DFT results

Calculations on the reaction Ir(acac)(CO)2* + O* → Ir(acac)(CO)* + CO2* on Ir(111) precovered with 7.4 O per nm² (1.61 nm² cell, acac: acetylacetonate) with RPBE//rev-vdW-DF2 (remark: the clean surface's value is doubtful; the barrier may be too low, as DFT didn't follow the whole path; the clean surface's cell may differ in width) yield an E_TS(covered) − E_TS(clean), both relative to the gas phase of 1.58 eV.
Calculations on the reaction of adsorbed H₂O with adsorbed F to give adsorbed HF and adsorbed OH on Mo(321) pre-covered with 10.8 F atoms per nm² (lateral cell area: 1.11 nm²) with optB88-vdW//rev-vdW-DF2 (remark: the same calculation in rev-vdW-DF2 missed its lab check on clean surfaces' barriers; it binds differently on the clean surface) yield an E_TS(covered) − E_TS(clean), both relative to the gas phase of 1.27 eV.
Calculations on CH₃OH* → CH₂OH* + H* on Ru(0001) with 1.3 2,4-dimethylpentadienyl ligands per nm² preadsorbed (1.59 nm² cell, dmpd: 2,4-dimethylpentadienyl) with RPBE//rev-vdW-DF2 (remark: the clean surface's cell may differ in width) yield an E_TS(covered) − E_TS(clean), both relative to the gas phase of 0.16 eV.
Calculations on HCHO* → HCO* + H* on Rh(111) precovered with 1.3 hfac nm⁻² (1.57 nm² cell, hfac: hexafluoroacetylacetonate) with optB88-vdW//rev-vdW-DF2 (remark: the same calculation in rev-vdW-DF2 missed its lab check on clean surfaces' barriers; the clean surface's cell may differ in width) yield an E_TS(covered) − E_TS(clean), both relative to the gas phase of -0.09 eV.